formula & theory & remark & result \\
\hline
single-layer α-In₂Se₃ (tetrahedral In down)/Ti (101̄0) & r²SCAN+rVV10 with HSE06 band edges & the sheet didn't stay whole; this method failed a lab check: a barrier's change between two contacts, against spectra & electron injection barrier 0.406 eV; hole injection barrier 1.13 eV \\
Pm3̄m ScRh₃ (100) on I4/mmm Rb₂CaH₄ (001) & r²SCAN+rVV10 with HSE06 band edges & this method failed a lab check: a barrier's change between two metals on one substrate & electron injection barrier 0.572 eV; hole injection barrier 3.85 eV \\
Pm-3n Nb3Au(110) on Pnma Na2S5(011), fit 2 & r²SCAN+rVV10 with HSE06 band edges & this method failed a lab check: a barrier's change between two metals on one substrate & electron injection barrier 1.94 eV; hole injection barrier 0.838 eV \\
single-layer GeSe/As (0001) & r²SCAN+rVV10 with HSE06 band edges & this method failed a lab check: a barrier's change between two contacts, against spectra & electron injection barrier 1.18 eV; hole injection barrier 0.688 eV \\
Fm-3m TiN(100) on P4/nmm LaOF(101), fit 2 & r²SCAN+rVV10 with HSE06 band edges & this method failed a lab check: a barrier's change between two metals on one substrate & electron injection barrier 2.03 eV; hole injection barrier 4.37 eV \\
monolayer MoSSe (Se side down) on Td-MoTe2 & r²SCAN+rVV10 with HSE06 band edges & this method failed a lab check: a barrier's change between two contacts, against spectra & electron injection barrier 1.06 eV; hole injection barrier 0.883 eV \\
V/CdS (101̄0) & r²SCAN with HSE06 band edges & this method failed a lab check: a barrier's change between two contacts on one III–V crystal; this method failed a lab check: a barrier's change between two nitrides or other such compounds on Si or Ge & electron injection barrier 0.00521 eV; hole injection barrier 2.16 eV \\
single-layer ZrSe₂/TiSe₂ & r²SCAN+rVV10 with HSE06 band edges & this method failed a lab check: a barrier's change between two contacts, against spectra & electron injection barrier 0.520 eV; hole injection barrier 0.523 eV \\
P6̄m2 TaN (101̄0) on R3m InGaZnO₄ (112̄0) & r²SCAN+rVV10 with HSE06 band edges & this method failed a lab check: a barrier's change between two metals on one substrate & electron injection barrier 0.257 eV; hole injection barrier 2.73 eV \\
Fm3̄m Rh (100) on Cmcm Gd₃NbO₇ (010) & r²SCAN+rVV10 with HSE06 band edges & this method failed a lab check: a barrier's change between two metals on one substrate; 4f levels left out & electron injection barrier 2.10 eV; hole injection barrier 2.16 eV \\
Nb (110)/BaF₂ (111) & r²SCAN+rVV10 with HSE06 band edges & - & electron injection barrier 2.26 eV \\
Im3̄m Ta (110) on R3̄ ZnPtF₆ (011̄2) & r²SCAN+rVV10 with HSE06 band edges & this method failed a lab check: a barrier's change between two metals on one substrate & electron injection barrier 0.663 eV; hole injection barrier 3.60 eV \\
Pt(111) on YF3(010) (β-YF3 structure) & r²SCAN+rVV10 with HSE06 band edges & - & electron injection barrier 4.64 eV \\
Cmcm TaB(010) on F-43m ZnSe(110) & r²SCAN+rVV10 with HSE06 band edges & this method failed a lab check: a barrier's change between two metals on one substrate & electron injection barrier 0.728 eV; hole injection barrier 1.61 eV \\
Pnma NiSi (001) on Ima2 Ca₂Ga₂O₅ (110) & r²SCAN+rVV10 with HSE06 band edges & this method failed a lab check: a barrier's change between two metals on one substrate & electron injection barrier 1.24 eV; hole injection barrier 2.76 eV \\
Fm3̄m TiN (100) on P3̄m1 SrZn₂P₂ (0001) & r²SCAN+rVV10 with HSE06 band edges & this method failed a lab check: a barrier's change between two metals on one substrate & electron injection barrier 0.269 eV; hole injection barrier 1.18 eV \\
Fm-3m VN(100) on P-3m1 Ge2Sb2Te5(0001) & r²SCAN+rVV10 with HSE06 band edges & this method failed a lab check: a barrier's change between two metals on one substrate & electron injection barrier -0.171 eV; hole injection barrier 0.504 eV \\
Fm3̄m Pb (100) on Pnnm Bi₂O₂S (021) & r²SCAN+rVV10 with HSE06 band edges & this method failed a lab check: a barrier's change between two metals on one substrate & electron injection barrier -0.568 eV; hole injection barrier 1.90 eV \\
Pnma NiGe (001) on R3̄ MnTiO₃ (011̄2) & r²SCAN+rVV10 with HSE06 band edges & this method failed a lab check: a barrier's change between two metals on one substrate & electron injection barrier 1.38 eV; hole injection barrier 1.97 eV \\
Fm3̄m TiN (100) on I4/mmm XeF₂ (101) & r²SCAN+rVV10 with HSE06 band edges & this method failed a lab check: a barrier's change between two metals on one substrate & electron injection barrier 0.533 eV; hole injection barrier 3.35 eV \\
P4/mmm TiAl(110) on I-42d CuAlTe2(110) & r²SCAN+rVV10 with HSE06 band edges & this method failed a lab check: a barrier's change between two metals on one substrate & electron injection barrier 1.18 eV; hole injection barrier 0.930 eV \\
C2/m Ni₃Sn₄ (001) on Fddd Sc₂S₃ (111) & r²SCAN+rVV10 with HSE06 band edges & this method failed a lab check: a barrier's change between two metals on one substrate & electron injection barrier 0.246 eV; hole injection barrier 1.69 eV \\
Os (0001)/Ca-terminated CaZrO₃ (010) & r²SCAN+rVV10 with HSE06 band edges & - & electron injection barrier 2.08 eV \\
Fm3̄m Al (110) on Amm2 La₄O₄Se₃ (100) & r²SCAN+rVV10 with HSE06 band edges & this method failed a lab check: a barrier's change between two metals on one substrate & electron injection barrier 1.31 eV; hole injection barrier 0.923 eV \\
Pd (111)/tetragonal zirconia-type ZrO₂ (101) & r²SCAN+rVV10 with HSE06 band edges & - & electron injection barrier 2.50 eV \\
Fm3̄m Au (111) on I4₁/amd YVO₄ (110) & r²SCAN+rVV10 with HSE06 band edges & this method failed a lab check: a barrier's change between two metals on one substrate & electron injection barrier 0.612 eV; hole injection barrier 3.84 eV \\
Fm3̄m HfB₁₂ (110) on P2/c ScTaO₄ (110) & r²SCAN+rVV10 with HSE06 band edges & this method failed a lab check: a barrier's change between two metals on one substrate & electron injection barrier 1.58 eV; hole injection barrier 4.21 eV \\
Cr/BeTe (110) & r²SCAN with HSE06 band edges & this method failed a lab check: a barrier's change between two contacts on one III–V crystal; this method failed a lab check: a barrier's change between two nitrides or other such compounds on Si or Ge & electron injection barrier 1.10 eV; hole injection barrier 1.30 eV \\
P6₃/mmc Ru (0001) on Pnma Sr₂Si (010) & r²SCAN+rVV10 with HSE06 band edges & this method failed a lab check: a barrier's change between two metals on one substrate & electron injection barrier -0.125 eV; hole injection barrier 0.917 eV \\
P6/mmm YSi2(10-11) on P-4m2 InGaSb2(100) [zincblende (110)] & r²SCAN+rVV10 with HSE06 band edges & this method failed a lab check: a barrier's change between two metals on one substrate & electron injection barrier 0.0470 eV; hole injection barrier 0.0654 eV \\
Im3̄m W (100) on Pca2₁ HfO₂ (100) & r²SCAN+rVV10 with HSE06 band edges & this method failed a lab check: a barrier's change between two metals on one substrate & electron injection barrier 1.82 eV; hole injection barrier 4.22 eV \\
Pnma Ni₂Si (100) on P3₁21 Te (101̄0) & r²SCAN+rVV10 with HSE06 band edges & this method failed a lab check: a barrier's change between two metals on one substrate & electron injection barrier 0.223 eV; hole injection barrier 0.189 eV \\